Computed values

We ran HSE06 hybrid DFT on a silver substitutional on titanium in rutile (titania) (charge 0, spin 1/2, about D2h symmetry, nucleus: O with 2 Ti at 1.89 to 1.90 Å and 1 Ag at 2.09 Å, 2.09 Å from the atom with the most spin, mean of 2 alike) (remark: this charge is never the stable one) and found that its local p-channel spin population (PAW-sphere projection) is 0.145 electrons.
When an osmium substitutional on gallium in monoclinic gallia (charge +1, spin 1, on the Ga site with 6 O at a mean 2.00 Å, about Cs symmetry, nucleus: O with 2 Ga at 1.88 Å and 1 Os at 1.96 Å, 1.96 Å from the atom with the most spin) is calculated with HSE06 hybrid DFT, the local p-channel spin population (PAW-sphere projection) is 0.080 electrons.
We ran HSE06 hybrid DFT on the silicon–magnesium complex (Si_Hf–Mg_Hf) in ordered Hf0.5Zr0.5O2 in Pc, monoclinic (polar orthorhombic phase, Hf and Zr in alternate (001) planes, charge -1, spin 1/2, about C1 symmetry, nucleus: O with 2 Hf at 2.08 to 2.15 Å, 1 Zr at 2.20 Å and 1 O at 2.34 Å, 2.34 Å from the atom with the most spin) (remark: this charge is never the stable one) and found that its local p-channel spin population (PAW-sphere projection) is 0.186 electrons.
When an indium substitutional on hafnium in polar orthorhombic hafnium dioxide in Pca21, orthorhombic (charge +1, spin 1, about C1 symmetry, nucleus: O with 3 Hf at 2.06 to 2.15 Å, 2.73 Å from the atom with the most spin) is calculated with HSE06 hybrid DFT (remark: a lower, rearranged state exists; the electron may be partly the host's own), the local p-channel spin population (PAW-sphere projection) is 0.039 electrons.
We ran HSE06 hybrid DFT on the yttrium–aluminum complex (Y_Zr–Al_Si) in zircon (ZrSiO4) (charge -1, spin 1/2, about Cs symmetry, nucleus: O with 1 Al at 1.80 Å, 1 Zr at 2.28 Å and 1 Y at 2.30 Å, with the most spin) and found that its local p-channel spin population (PAW-sphere projection) is 0.683 electrons.
We ran HSE06 hybrid DFT on a manganese substitutional on silicon in sinoite (disilicon dinitride oxide) (charge -1, spin 2, about C1 symmetry, nucleus: N with 2 Si at 1.67 Å and 1 Mn at 1.96 Å, 1.96 Å from the atom with the most spin) and found that its local p-channel spin population (PAW-sphere projection) is 0.028 electrons.
We ran HSE06 hybrid DFT on the yttrium–nitrogen complex (Y_Hf–N_O) in zircon-type hafnium orthosilicate (charge 0, spin 1, about Cs symmetry, nucleus: O with 1 Si at 1.62 Å, 1 Hf at 2.18 Å and 1 Y at 2.25 Å, 2.67 Å from the atom with the most spin) and found that its local p-channel spin population (PAW-sphere projection) is 0.015 electrons.
When the yttrium–hafnium complex (Y_Al–Hf_Al) in aluminum nitride (charge 0, spin 1/2, about C1 symmetry, nucleus: N with 2 Al at 1.82 to 1.84 Å, 1 Hf at 2.02 Å and 1 Y at 2.19 Å, 2.02 Å from the atom with the most spin) is calculated with HSE06 hybrid DFT, the local p-channel spin population (PAW-sphere projection) is 0.012 electrons.